Relaxed structures from a DFT study of the reaction O-SnMe3* + NH3 → O-SnMe2(NH2)* + CH4 (co-reactant's ligand exchange; following O-H* + SnMe4 → O-SnMe3* + CH4; the grafted Sn is bonded to one O of the surface) on α-cristobalite SiO2(101) with 4.9 single silanols per nm²

They can include metastable forms, forms that only their symmetry keeps from distorting, and reference structures, such as a clean host or a free molecule. Many lattices were held, and may come from another functional. Learned potentials proposed many of the starting structures, and made any amorphous part.

A slab (3 C, 27 H, 1 N, 64 O, 32 Si and 1 Sn atoms), relaxed in r2SCAN+rVV10 with the first 40 atoms held:
128
Lattice="12.8567 0 0 -2.0524 12.6918 0 0 0 27.5" pbc="T T F"
H 7.08 2.814 6
H 3.353 5.987 6
H -0.375 9.16 6
H 8.755 12.333 6
H 1.73 0.184 6.474
H 10.859 3.357 6.474
H 7.132 6.53 6.474
H 3.405 9.703 6.474
O 5.86 1.102 7.332
O 2.133 4.275 7.332
O 11.262 7.448 7.332
O 7.535 10.621 7.332
Si 6.589 2.542 7.355
Si 2.862 5.715 7.355
Si -0.866 8.888 7.355
Si 8.264 12.061 7.355
Si 2.254 0.294 7.843
O 9.266 0.518 7.774
Si 11.383 3.467 7.843
O 5.539 3.691 7.774
Si 7.656 6.64 7.843
O 1.812 6.864 7.774
Si 3.929 9.813 7.843
O 10.942 10.037 7.774
O 0 2.816 7.898
O 9.129 5.989 7.898
O 5.402 9.162 7.898
O 1.675 12.335 7.898
Si 5.232 0.017 8.345
O 2.383 1.84 8.29
Si 1.505 3.19 8.345
O 11.512 5.013 8.29
Si 10.634 6.363 8.345
O 7.785 8.186 8.29
Si 6.907 9.536 8.345
O 4.058 11.358 8.29
O 7.806 2.577 8.414
O 4.078 5.75 8.414
O 0.351 8.923 8.414
O 9.48 12.096 8.414
Si 10.775 11.238 8.847
Si 9.11 1.72 8.855
O 10.408 2.679 8.866
Si 5.378 4.893 8.856
O 6.682 5.848 8.866
Si 1.65 8.065 8.853
O 2.955 9.019 8.867
O -0.774 12.188 8.869
O 5.233 0.632 9.841
O 1.527 3.844 9.815
O 10.671 7.007 9.823
O 6.94 10.175 9.825
O 1.45 7.482 10.347
O 10.516 10.657 10.33
O 8.953 1.148 10.36
O 5.197 4.333 10.363
O 0.136 2.129 11.236
O 9.214 5.331 11.221
O 5.484 8.51 11.237
Si 4.602 0.413 11.315
Si 0.876 3.571 11.259
Si 9.999 6.747 11.259
Si 6.277 9.923 11.268
O 1.763 11.691 11.331
O -0.182 4.749 11.597
O 8.974 7.944 11.599
O 5.263 11.131 11.609
O 3.609 1.639 11.661
Si 11.062 10.827 11.841
Si 9.439 1.365 11.893
Si 5.673 4.541 11.899
Si 1.929 7.685 11.88
O -0.333 10.165 11.96
O 7.148 3.93 12.145
O 3.407 7.076 12.106
O 10.913 0.766 12.162
O 9.535 2.932 12.274
O 5.796 6.109 12.285
O 2.034 9.239 12.29
O -1.645 12.381 12.254
O 5.805 0.434 12.406
Si 12.477 1.094 12.383
O 2.039 3.636 12.371
Si 8.696 4.305 12.37
O 11.154 6.756 12.395
Si 4.942 7.476 12.368
O 7.439 9.931 12.396
Si 1.171 10.615 12.397
Si -0.384 5.88 12.74
O 8.386 0.583 12.838
Si 3.346 2.775 12.799
O 0.893 6.868 12.826
Si 8.756 9.064 12.751
O 10.035 10.054 12.835
Si 5.076 12.261 12.754
O 4.635 3.765 12.863
O -0.101 1.76 13.845
O 8.925 5.008 13.83
O 5.111 8.186 13.833
O 1.246 11.227 13.866
H 0.83 1.765 14.131
O 2.965 2.144 14.228
H 9.837 4.973 14.156
O -0.726 5.167 14.168
H 6.015 8.21 14.177
O 8.436 8.335 14.173
H -0.917 8.794 14.22
H 4.76 10.604 14.215
O 4.89 11.561 14.213
H -0.344 4.293 14.32
H 8.719 7.416 14.26
H 3.707 1.68 14.747
H 5.31 0.156 15.08
H 5.81 1.686 15.306
C -0.599 8.787 15.263
N 5.042 1.047 15.493
H -0.043 7.87 15.463
Sn 0.631 10.503 15.641
H -1.33 12.341 15.845
H 11.37 8.823 15.897
H 2.988 9.24 15.944
H 2.258 0.392 16.333
C -0.417 12.193 16.426
H 5.008 0.92 16.499
C 2.508 10.011 16.55
H 3.162 10.884 16.59
H -0.684 12.04 17.473
H 2.367 9.625 17.561

A slab (3 C, 24 H, 64 O, 32 Si and 1 Sn atoms), relaxed in r2SCAN+rVV10 with the first 40 atoms held:
124
Lattice="12.8567 0 0 -2.0524 12.6918 0 0 0 27.5" pbc="T T F"
H 7.08 2.814 6
H 3.353 5.987 6
H -0.375 9.16 6
H 8.755 12.333 6
H 1.73 0.184 6.474
H 10.859 3.357 6.474
H 7.132 6.53 6.474
H 3.405 9.703 6.474
O 5.86 1.102 7.332
O 2.133 4.275 7.332
O 11.262 7.448 7.332
O 7.535 10.621 7.332
Si 6.589 2.542 7.355
Si 2.862 5.715 7.355
Si -0.866 8.888 7.355
Si 8.264 12.061 7.355
Si 2.254 0.294 7.843
O 9.266 0.518 7.774
Si 11.383 3.467 7.843
O 5.539 3.691 7.774
Si 7.656 6.64 7.843
O 1.812 6.864 7.774
Si 3.929 9.813 7.843
O 10.942 10.037 7.774
O 0 2.816 7.898
O 9.129 5.989 7.898
O 5.402 9.162 7.898
O 1.675 12.335 7.898
Si 5.232 0.017 8.345
O 2.383 1.84 8.29
Si 1.505 3.19 8.345
O 11.512 5.013 8.29
Si 10.634 6.363 8.345
O 7.785 8.186 8.29
Si 6.907 9.536 8.345
O 4.058 11.358 8.29
O 7.806 2.577 8.414
O 4.078 5.75 8.414
O 0.351 8.923 8.414
O 9.48 12.096 8.414
Si 10.775 11.238 8.848
Si 9.108 1.72 8.853
O 10.409 2.677 8.865
Si 5.378 4.892 8.857
O 6.681 5.847 8.866
Si 1.65 8.068 8.857
O 2.958 9.017 8.867
O -0.773 12.187 8.869
O 5.277 0.625 9.837
O 1.534 3.824 9.828
O 10.67 7.008 9.821
O 6.924 10.169 9.829
O 10.513 10.663 10.334
O 8.934 1.153 10.356
O 5.184 4.33 10.361
O 1.443 7.529 10.369
O 0.109 2.121 11.234
O 9.195 5.331 11.204
Si 4.616 0.367 11.284
Si 0.875 3.549 11.27
Si 9.987 6.744 11.252
O 5.479 8.503 11.257
Si 6.263 9.924 11.276
O 1.765 11.65 11.268
O 3.598 1.591 11.578
O -0.159 4.742 11.614
O 8.965 7.945 11.59
O 5.252 11.132 11.621
Si 9.405 1.372 11.891
Si 5.65 4.525 11.903
Si 1.905 7.715 11.912
Si 11.042 10.831 11.852
O -0.348 10.183 11.981
O 7.132 3.932 12.141
O 3.383 7.106 12.129
O 10.875 0.759 12.153
O 9.522 2.94 12.269
O 5.746 6.088 12.307
O -1.676 12.387 12.271
O 5.762 0.389 12.424
Si 12.433 1.093 12.379
O 2.034 3.564 12.4
Si 8.679 4.312 12.363
O 11.142 6.744 12.386
Si 4.926 7.477 12.39
O 1.994 9.257 12.385
O 7.431 9.931 12.396
Si 1.152 10.651 12.397
Si 3.359 2.692 12.74
Si -0.398 5.876 12.746
Si 8.741 9.055 12.749
O 8.345 0.608 12.833
O 4.612 3.712 12.844
O 0.873 6.873 12.839
O 10.019 10.048 12.838
Si 5.06 12.255 12.784
O -0.168 1.776 13.842
O 8.91 5.034 13.812
O 1.213 11.395 13.817
O 5.1 8.177 13.855
H 3.286 0.975 14.147
H 0.756 1.77 14.137
O 3.031 1.911 14.135
H 9.816 4.985 14.152
O -0.751 5.167 14.172
H 8.688 7.389 14.24
H 6.005 8.223 14.195
O 8.426 8.316 14.165
O 4.949 11.556 14.239
H -0.4 4.28 14.318
H 4.713 10.622 14.258
H -1.298 9.22 14.715
H 0.12 8.157 14.892
C -0.458 8.956 15.358
Sn 0.799 10.658 15.669
H 3.166 9.379 15.845
H -1.107 12.545 15.974
H -0.841 8.603 16.318
C 2.737 10.191 16.437
H 3.382 11.068 16.37
H 2.506 0.537 16.49
C -0.188 12.348 16.531
H 2.67 9.868 17.477
H -0.447 12.149 17.572

A slab (2 C, 23 H, 1 N, 64 O, 32 Si and 1 Sn atoms), relaxed in r2SCAN+rVV10 with the first 40 atoms held:
123
Lattice="12.8567 0 0 -2.0524 12.6918 0 0 0 27.5" pbc="T T F"
H 7.08 2.814 6
H 3.353 5.987 6
H -0.375 9.16 6
H 8.755 12.333 6
H 1.73 0.184 6.474
H 10.859 3.357 6.474
H 7.132 6.53 6.474
H 3.405 9.703 6.474
O 5.86 1.102 7.332
O 2.133 4.275 7.332
O 11.262 7.448 7.332
O 7.535 10.621 7.332
Si 6.589 2.542 7.355
Si 2.862 5.715 7.355
Si -0.866 8.888 7.355
Si 8.264 12.061 7.355
Si 2.254 0.295 7.843
O 9.267 0.518 7.773
Si 11.383 3.467 7.843
O 5.539 3.691 7.773
Si 7.656 6.64 7.843
O 1.812 6.864 7.773
Si 3.929 9.813 7.843
O 10.941 10.037 7.773
O 0 2.816 7.898
O 9.129 5.989 7.898
O 5.402 9.162 7.898
O 1.675 12.335 7.898
Si 5.232 0.017 8.345
O 2.383 1.84 8.29
Si 1.505 3.19 8.345
O 11.512 5.013 8.29
Si 10.634 6.363 8.345
O 7.785 8.186 8.29
Si 6.907 9.536 8.345
O 4.058 11.358 8.29
O 7.806 2.577 8.414
O 4.078 5.75 8.414
O 0.351 8.923 8.414
O 9.481 12.096 8.414
Si 10.774 11.236 8.848
Si 9.109 1.72 8.854
O 10.408 2.679 8.865
Si 5.378 4.892 8.854
O 6.681 5.848 8.865
Si 1.651 8.067 8.856
O 2.956 9.019 8.866
O -0.774 12.186 8.869
O 5.236 0.636 9.84
O 1.533 3.832 9.821
O 10.674 7.007 9.822
O 6.94 10.178 9.823
O 10.5 10.652 10.327
O 8.95 1.149 10.359
O 5.19 4.325 10.357
O 1.461 7.503 10.361
O 0.132 2.119 11.237
O 9.224 5.314 11.205
O 5.486 8.5 11.221
Si 4.593 0.393 11.304
Si 0.883 3.556 11.266
Si 10.001 6.735 11.254
Si 6.276 9.915 11.262
O 1.765 11.664 11.286
O -0.165 4.744 11.602
O 8.965 7.925 11.594
O 5.259 11.116 11.613
O 3.595 1.609 11.667
Si 11.052 10.812 11.839
Si 9.432 1.357 11.894
Si 5.669 4.528 11.892
Si 1.926 7.699 11.901
O -0.34 10.153 11.925
O 7.149 3.925 12.127
O 3.407 7.1 12.139
O 10.905 0.758 12.166
O -1.658 12.367 12.249
O 9.529 2.922 12.286
O 5.786 6.095 12.279
O 2.025 9.249 12.338
O 5.786 0.413 12.407
Si 12.471 1.082 12.381
O 2.041 3.606 12.387
Si 8.695 4.3 12.361
O 11.153 6.745 12.391
Si 4.954 7.474 12.365
O 7.436 9.922 12.392
Si 1.149 10.619 12.374
Si -0.383 5.875 12.741
Si 8.75 9.046 12.744
O 8.376 0.567 12.831
Si 3.355 2.747 12.806
O 0.888 6.871 12.835
O 10.032 10.029 12.833
Si 5.061 12.252 12.75
O 4.636 3.745 12.853
O -0.103 1.751 13.843
O 8.921 5.023 13.812
O 5.179 8.19 13.821
O 1.147 11.304 13.807
H 0.832 1.77 14.111
H 9.83 4.98 14.145
H 6.091 8.165 14.148
O 2.982 2.118 14.24
O -0.733 5.158 14.166
H 8.69 7.387 14.239
O 8.407 8.308 14.159
H 4.968 10.592 14.234
O 4.832 11.547 14.205
H -0.358 4.281 14.313
H 3.639 1.534 14.743
H 3.077 9.147 15.158
H 5.558 0.45 15.36
N 4.601 0.53 15.697
Sn 1.658 11.361 15.709
C 2.908 9.675 16.098
H -0.661 12.528 16.377
H 3.864 10.007 16.502
H -0.861 10.765 16.465
H 4.646 0.956 16.618
C -0.204 11.599 16.719
H 2.423 9.005 16.808
H -0.071 11.634 17.801

A slab (2 C, 23 H, 1 N, 64 O, 32 Si and 1 Sn atoms), relaxed in r2SCAN+rVV10 with the first 40 atoms held:
123
Lattice="12.8567 0 0 -2.0524 12.6918 0 0 0 27.5" pbc="T T F"
H 7.08 2.814 6
H 3.353 5.987 6
H -0.375 9.16 6
H 8.755 12.333 6
H 1.73 0.184 6.474
H 10.859 3.357 6.474
H 7.132 6.53 6.474
H 3.405 9.703 6.474
O 5.86 1.102 7.332
O 2.133 4.275 7.332
O 11.262 7.448 7.332
O 7.535 10.621 7.332
Si 6.589 2.542 7.355
Si 2.862 5.715 7.355
Si -0.866 8.888 7.355
Si 8.264 12.061 7.355
Si 2.254 0.295 7.843
O 9.267 0.518 7.773
Si 11.383 3.467 7.843
O 5.539 3.691 7.773
Si 7.656 6.64 7.843
O 1.812 6.864 7.773
Si 3.929 9.813 7.843
O 10.941 10.037 7.773
O 0 2.816 7.898
O 9.129 5.989 7.898
O 5.402 9.162 7.898
O 1.675 12.335 7.898
Si 5.232 0.017 8.345
O 2.383 1.84 8.29
Si 1.505 3.19 8.345
O 11.512 5.013 8.29
Si 10.634 6.363 8.345
O 7.785 8.186 8.29
Si 6.907 9.536 8.345
O 4.058 11.358 8.29
O 7.806 2.577 8.414
O 4.078 5.75 8.414
O 0.351 8.923 8.414
O 9.481 12.096 8.414
Si 10.774 11.238 8.848
Si 9.108 1.721 8.851
O 10.409 2.679 8.863
Si 5.377 4.89 8.853
O 6.679 5.847 8.867
Si 1.65 8.069 8.855
O 2.958 9.016 8.868
O -0.772 12.186 8.869
O 5.292 0.632 9.833
O 1.545 3.828 9.825
O 10.681 7.007 9.822
O 6.896 10.158 9.839
O 5.175 4.297 10.344
O 10.51 10.666 10.336
O 8.942 1.153 10.35
O 1.437 7.531 10.368
O 0.135 2.1 11.214
O 9.193 5.33 11.186
O 1.805 11.618 11.222
Si 4.639 0.349 11.277
Si 0.892 3.532 11.264
Si 9.997 6.735 11.25
O 5.497 8.509 11.329
Si 6.275 9.936 11.314
O 3.589 1.548 11.576
O -0.15 4.716 11.615
O 8.984 7.939 11.595
O 5.278 11.139 11.697
Si 11.056 10.826 11.848
Si 9.421 1.377 11.882
Si 5.658 4.486 11.88
Si 1.909 7.692 11.907
O -0.327 10.184 11.941
O 10.891 0.756 12.134
O 7.144 3.897 12.102
O 3.384 7.075 12.109
O 9.556 2.949 12.25
Si 8.683 4.302 12.338
O 5.751 6.05 12.264
Si 1.173 10.638 12.35
O -1.661 12.379 12.279
O 5.761 0.376 12.433
Si 12.446 1.087 12.365
O 2.052 3.544 12.393
O 11.15 6.713 12.388
Si 4.928 7.432 12.398
O 1.996 9.233 12.406
O 7.476 9.936 12.4
Si 3.369 2.659 12.732
Si -0.389 5.847 12.747
O 8.361 0.639 12.829
O 4.631 3.668 12.832
O 0.877 6.853 12.839
Si 8.774 9.048 12.758
O 10.063 10.028 12.849
Si 5.076 12.28 12.854
O -0.157 1.792 13.82
O 8.885 5.031 13.789
O 1.235 11.407 13.765
O 5.052 8.018 13.913
H 3.269 0.939 14.12
H 0.766 1.783 14.115
O 3.037 1.882 14.132
H 9.779 4.97 14.155
O -0.718 5.133 14.176
H 8.657 7.357 14.209
H 5.931 8.288 14.209
O 8.473 8.305 14.175
H -0.425 4.218 14.277
O 5.018 11.703 14.339
H 4.328 11.072 14.693
H 0.277 8.14 14.882
H 3.506 9.09 15.036
H -1.028 9.344 15.039
C -0.114 8.956 15.492
N 3.305 9.958 15.529
Sn 1.336 10.519 15.568
H 3.877 0.273 16.546
H -0.331 8.589 16.496
H 3.725 9.882 16.45
C 1.166 12.17 16.899
H 0.138 12.534 16.917
H 1.46 11.883 17.91

A slab (2 C, 23 H, 1 N, 64 O, 32 Si and 1 Sn atoms), relaxed in r2SCAN+rVV10 with the first 40 atoms held:
123
Lattice="12.8567 0 0 -2.0524 12.6918 0 0 0 27.5" pbc="T T F"
H 7.08 2.814 6
H 3.353 5.987 6
H -0.375 9.16 6
H 8.755 12.333 6
H 1.73 0.184 6.474
H 10.859 3.357 6.474
H 7.132 6.53 6.474
H 3.405 9.703 6.474
O 5.86 1.102 7.332
O 2.133 4.275 7.332
O 11.262 7.448 7.332
O 7.535 10.621 7.332
Si 6.589 2.542 7.355
Si 2.862 5.715 7.355
Si -0.866 8.888 7.355
Si 8.264 12.061 7.355
Si 2.254 0.295 7.843
O 9.267 0.518 7.773
Si 11.383 3.467 7.843
O 5.539 3.691 7.773
Si 7.656 6.64 7.843
O 1.812 6.864 7.773
Si 3.929 9.813 7.843
O 10.941 10.037 7.773
O 0 2.816 7.898
O 9.129 5.989 7.898
O 5.402 9.162 7.898
O 1.675 12.335 7.898
Si 5.232 0.017 8.345
O 2.383 1.84 8.29
Si 1.505 3.19 8.345
O 11.512 5.013 8.29
Si 10.634 6.363 8.345
O 7.785 8.186 8.29
Si 6.907 9.536 8.345
O 4.058 11.358 8.29
O 7.806 2.577 8.414
O 4.078 5.75 8.414
O 0.351 8.923 8.414
O 9.481 12.096 8.414
Si 10.776 11.24 8.845
Si 9.105 1.718 8.855
O 10.408 2.675 8.864
Si 5.376 4.893 8.86
O 6.683 5.844 8.867
Si 1.648 8.068 8.854
O 2.957 9.015 8.868
O -0.772 12.189 8.868
O 5.305 0.64 9.829
O 1.545 3.822 9.83
O 10.645 6.99 9.833
O 6.959 10.15 9.831
O 10.526 10.671 10.333
O 8.922 1.137 10.351
O 5.161 4.355 10.372
O 1.414 7.535 10.363
O 0.079 2.133 11.207
O 1.8 11.626 11.193
Si 4.64 0.35 11.263
Si 0.878 3.542 11.266
O 9.205 5.326 11.271
Si 9.993 6.741 11.287
O 5.501 8.488 11.27
Si 6.304 9.9 11.278
O 3.601 1.554 11.566
O -0.13 4.749 11.624
O 8.988 7.951 11.647
O 5.292 11.117 11.582
Si 11.067 10.858 11.842
Si 9.389 1.339 11.89
Si 5.632 4.523 11.917
Si 1.912 7.706 11.894
O -0.322 10.204 11.964
O 10.869 0.734 12.133
O 7.109 3.911 12.113
O 3.385 7.078 12.052
O -1.644 12.418 12.25
O 9.492 2.905 12.271
Si 1.188 10.647 12.335
O 5.764 0.347 12.425
Si 12.418 1.1 12.352
O 2.028 3.506 12.406
Si 8.653 4.281 12.389
O 5.714 6.071 12.38
O 11.171 6.736 12.396
Si 4.913 7.475 12.396
O 2.02 9.252 12.373
O 7.452 9.904 12.416
Si 3.364 2.649 12.732
O 8.349 0.548 12.839
O 4.603 3.68 12.85
Si -0.37 5.876 12.762
Si 8.797 9.083 12.798
O 10.057 10.096 12.844
Si 5.059 12.191 12.775
O 0.889 6.891 12.854
O 1.267 11.45 13.732
O -0.199 1.796 13.815
O 8.795 4.931 13.871
O 5.089 8.144 13.869
H 3.191 0.863 13.991
H 5.074 9.11 13.952
H 0.725 1.809 14.105
O 3.077 1.821 14.118
O 4.89 11.341 14.135
H 9.687 5.121 14.186
O -0.671 5.162 14.194
H -0.461 4.222 14.261
O 8.695 8.437 14.277
H 8.011 7.775 14.422
H 4.265 11.656 14.858
H 1.204 8.237 15.153
H 2.925 8.67 15.263
Sn 1.431 10.871 15.64
C 1.942 8.809 15.716
H 4.953 0.309 16.072
H -1.218 11.186 16.088
N 3.11 12.004 16.063
H 1.665 0.068 16.176
C -0.342 11.711 16.475
H 1.957 8.459 16.749
H 3.53 11.791 16.963
H -0.325 11.647 17.563

A slab (2 C, 23 H, 1 N, 64 O, 32 Si and 1 Sn atoms), relaxed in r2SCAN+rVV10 with the first 40 atoms held:
123
Lattice="12.8567 0 0 -2.0524 12.6918 0 0 0 27.5" pbc="T T F"
H 7.08 2.814 6
H 3.353 5.987 6
H -0.375 9.16 6
H 8.755 12.333 6
H 1.73 0.184 6.474
H 10.859 3.357 6.474
H 7.132 6.53 6.474
H 3.405 9.703 6.474
O 5.86 1.102 7.332
O 2.133 4.275 7.332
O 11.262 7.448 7.332
O 7.535 10.621 7.332
Si 6.589 2.542 7.355
Si 2.862 5.715 7.355
Si -0.866 8.888 7.355
Si 8.264 12.061 7.355
Si 2.254 0.294 7.843
O 9.266 0.518 7.774
Si 11.383 3.467 7.843
O 5.539 3.691 7.774
Si 7.656 6.64 7.843
O 1.812 6.864 7.774
Si 3.929 9.813 7.843
O 10.942 10.037 7.774
O 0 2.816 7.898
O 9.129 5.989 7.898
O 5.402 9.162 7.898
O 1.675 12.335 7.898
Si 5.232 0.017 8.345
O 2.383 1.84 8.29
Si 1.505 3.19 8.345
O 11.512 5.013 8.29
Si 10.634 6.363 8.345
O 7.785 8.186 8.29
Si 6.907 9.536 8.345
O 4.058 11.358 8.29
O 7.806 2.577 8.414
O 4.078 5.75 8.414
O 0.351 8.923 8.414
O 9.48 12.096 8.414
Si 10.773 11.237 8.848
Si 9.109 1.72 8.854
O 10.408 2.679 8.866
Si 5.378 4.892 8.854
O 6.681 5.848 8.866
Si 1.651 8.067 8.856
O 2.956 9.02 8.867
O -0.774 12.186 8.87
O 5.238 0.641 9.838
O 1.532 3.833 9.821
O 10.673 7.007 9.822
O 6.936 10.178 9.824
O 10.497 10.65 10.325
O 8.952 1.145 10.358
O 5.19 4.321 10.355
O 1.464 7.503 10.361
O 0.127 2.125 11.241
O 9.218 5.319 11.209
O 5.488 8.503 11.231
Si 4.593 0.396 11.301
Si 0.881 3.56 11.267
Si 9.999 6.738 11.256
Si 6.277 9.919 11.266
O 1.768 11.666 11.277
O -0.164 4.751 11.603
O 8.966 7.931 11.596
O 5.26 11.12 11.621
O 3.59 1.61 11.663
Si 11.055 10.813 11.834
Si 9.435 1.357 11.893
Si 5.67 4.524 11.89
Si 1.929 7.702 11.902
O -0.336 10.153 11.916
O 7.149 3.92 12.127
O 3.41 7.102 12.145
O 10.906 0.756 12.168
O -1.652 12.369 12.239
O 9.533 2.924 12.276
O 5.788 6.092 12.273
O 2.028 9.253 12.336
O 5.783 0.42 12.405
Si 12.472 1.081 12.381
O 2.04 3.608 12.387
Si 8.695 4.298 12.361
O 11.152 6.748 12.393
Si 4.958 7.472 12.371
O 7.44 9.931 12.393
Si 1.151 10.622 12.366
Si -0.383 5.881 12.742
Si 8.754 9.054 12.745
O 8.376 0.573 12.83
Si 3.353 2.747 12.804
O 0.889 6.878 12.835
O 10.038 10.034 12.834
Si 5.058 12.261 12.753
O 4.636 3.743 12.851
O -0.098 1.738 13.847
O 8.92 5.011 13.816
O 5.189 8.173 13.832
O 1.145 11.313 13.796
H 0.839 1.763 14.109
H 9.83 4.967 14.148
O 2.98 2.117 14.238
O -0.732 5.168 14.168
H 6.104 8.146 14.153
O 8.407 8.321 14.162
O 4.816 11.567 14.211
H -0.334 4.305 14.332
H 8.71 7.409 14.258
H 5.024 10.627 14.273
H 3.636 1.533 14.744
H 3.16 9.216 15.151
H 5.55 0.451 15.391
N 4.587 0.529 15.709
Sn 1.639 11.364 15.702
C 2.876 9.672 16.101
H -0.698 12.518 16.326
H -0.877 10.756 16.45
H 4.612 0.952 16.632
H 3.774 9.985 16.635
H 2.329 8.945 16.701
C -0.233 11.602 16.693
H -0.111 11.661 17.776

A slab (2 C, 23 H, 1 N, 64 O, 32 Si and 1 Sn atoms), relaxed in r2SCAN+rVV10 with the first 40 atoms held:
123
Lattice="12.8567 0 0 -2.0524 12.6918 0 0 0 27.5" pbc="T T F"
H 7.08 2.814 6
H 3.353 5.987 6
H -0.375 9.16 6
H 8.755 12.333 6
H 1.73 0.184 6.474
H 10.859 3.357 6.474
H 7.132 6.53 6.474
H 3.405 9.703 6.474
O 5.86 1.102 7.332
O 2.133 4.275 7.332
O 11.262 7.448 7.332
O 7.535 10.621 7.332
Si 6.589 2.542 7.355
Si 2.862 5.715 7.355
Si -0.866 8.888 7.355
Si 8.264 12.061 7.355
Si 2.254 0.295 7.843
O 9.267 0.518 7.773
Si 11.383 3.467 7.843
O 5.539 3.691 7.773
Si 7.656 6.64 7.843
O 1.812 6.864 7.773
Si 3.929 9.813 7.843
O 10.941 10.037 7.773
O 0 2.816 7.898
O 9.129 5.989 7.898
O 5.402 9.162 7.898
O 1.675 12.335 7.898
Si 5.232 0.017 8.345
O 2.383 1.84 8.29
Si 1.505 3.19 8.345
O 11.512 5.013 8.29
Si 10.634 6.363 8.345
O 7.785 8.186 8.29
Si 6.907 9.536 8.345
O 4.058 11.358 8.29
O 7.806 2.577 8.414
O 4.078 5.75 8.414
O 0.351 8.923 8.414
O 9.481 12.096 8.414
Si 10.773 11.236 8.848
Si 9.109 1.72 8.854
O 10.408 2.679 8.865
Si 5.378 4.893 8.854
O 6.681 5.848 8.865
Si 1.651 8.067 8.855
O 2.956 9.019 8.866
O -0.774 12.186 8.869
O 5.239 0.641 9.838
O 1.53 3.832 9.821
O 10.675 7.007 9.822
O 6.937 10.176 9.825
O 10.498 10.65 10.325
O 8.953 1.147 10.359
O 5.19 4.326 10.357
O 1.461 7.502 10.359
O 0.128 2.121 11.241
O 9.222 5.314 11.204
O 5.488 8.498 11.228
Si 4.593 0.392 11.3
Si 0.881 3.557 11.267
Si 10 6.735 11.253
Si 6.277 9.914 11.266
O 1.766 11.662 11.267
O -0.164 4.747 11.606
O 8.964 7.924 11.592
O 5.259 11.113 11.621
O 3.591 1.605 11.665
Si 11.053 10.809 11.835
Si 9.432 1.357 11.895
Si 5.669 4.525 11.893
Si 1.926 7.701 11.899
O -0.338 10.152 11.919
O 7.149 3.924 12.128
O 3.406 7.099 12.139
O 10.904 0.758 12.172
O -1.658 12.365 12.244
O 9.529 2.923 12.283
O 5.784 6.092 12.283
O 2.028 9.252 12.331
O 5.781 0.41 12.406
Si 12.471 1.079 12.383
O 2.042 3.606 12.386
Si 8.695 4.3 12.36
O 11.151 6.745 12.391
Si 4.953 7.472 12.37
O 7.439 9.923 12.394
Si 1.152 10.622 12.36
Si -0.383 5.88 12.742
Si 8.752 9.044 12.744
O 8.372 0.57 12.83
Si 3.353 2.744 12.804
O 0.886 6.878 12.834
O 10.036 10.025 12.832
Si 5.058 12.254 12.753
O 4.636 3.739 12.852
O -0.097 1.739 13.847
O 8.921 5.024 13.81
O 5.174 8.184 13.829
O 1.158 11.319 13.786
H 0.841 1.768 14.106
H 9.831 4.981 14.142
O 2.978 2.116 14.238
O -0.733 5.169 14.17
H 8.688 7.382 14.234
H 6.086 8.159 14.156
O 8.411 8.305 14.158
O 4.828 11.557 14.212
H -0.345 4.301 14.33
H 4.978 10.604 14.251
H 3.635 1.533 14.747
H 3.097 9.197 15.174
H 5.538 0.438 15.38
N 4.579 0.529 15.708
Sn 1.611 11.372 15.701
C 2.84 9.678 16.119
H -0.761 12.507 16.186
H -0.905 10.758 16.456
H 4.621 0.952 16.631
H 3.753 9.997 16.623
C -0.285 11.636 16.639
H 2.302 8.97 16.75
H -0.187 11.789 17.714
